Formula & Space group & System & Functional & Remark & Result & experiment \\
\hline
wurtzite GaP & - & (10-10) surface plane, d_slab = 6.7 Å & PBE & - & surface energy 0.62 J/m² & GaP (zinc-blende, F-43m): surface energy 1.9 J/m² ((110) face) \\
CaO4Zn3 & Amm2 & - & r2SCAN & - & lattice constant a 3.382 Å; lattice constant b 7.854 Å; lattice constant c 8.256 Å; density 4.547 g/cm³; mean distance to the nearest neighbour 1.985 Å; shortest distance between two atoms 1.943 Å & - \\
Mg2SeTe3Zn2 & R3m & - & MACE-MPA-0 (machine-learned potential) & - & elastic constant C44 14.27 GPa; highest zone-centre vibration of the computed cell 286.3 cm⁻¹; Poisson's ratio (Hill average) 0.323; longitudinal speed of sound in a polycrystal 3.820 km/s; transverse speed of sound in a polycrystal 1.954 km/s; elastic Debye temperature 208.2 K & - \\
As2In3Sb & I-4m2 & selenium-on-antimony substitution (Se(Sb)), 1 of 5 replaced & PBEsol & - & computed gap between filled and empty levels 0.000 eV & - \\
cubic SZn & - & neutral zinc vacancy defect (Vac(Zn)), calculated in a cell of 32 atoms & PBEsol & - & mean outward shift of the defect site's first shell of neighbours -0.085 Å; largest shift of a host atom 0.085 Å & - \\
InGaZnO4 & R3m & Mg substituting for Zn, 1 in 7 & PBE & - & lattice constant a 3.359 Å; lattice constant c 26.04 Å; mean distance from the doped site to its 4 nearest neighbours 2.018 Å; change in volume per atom -0.066 % & - \\
SiTa2 & I4/mcm & (101) surface plane, d_slab = 3.9 Å & SevenNet-0 (machine-learned potential) & - & surface energy 2.34 J/m² & - \\
Na6SiTe & P-6m2 & - & PBE & - & density of states within about 0.2 eV of the Fermi level 0.230 states/eV per atom & - \\
CuAu-ordered AsGa2Sb & - & - & LDA & - & highest zone-centre vibration of the computed cell 248.9 cm⁻¹; energy of mixing from GaSb and GaAs in the F-43m structure 31.29 meV/atom & - \\
BaFe2Se3 & Pnma & (001) surface plane, d_slab = 8.9 Å & PBEsol & not the ground state & largest spin moment on one atom 2.951 μB & - \\
InGa3Al3P7 & Cm & Ge substituting for Ga (site 3 of 3), 16.7% Ge & PBEsol & - & lattice constant a 12.88 Å; lattice constant b 3.937 Å; lattice constant c 11.64 Å; mean distance from the doped site to its 4 nearest neighbours 2.379 Å; change in volume per atom 0.143 % & - \\
antifluorite Li2Te & - & (111) surface plane, d_slab = 3.7 Å & PBEsol & - & surface energy 0.29 J/m² & - \\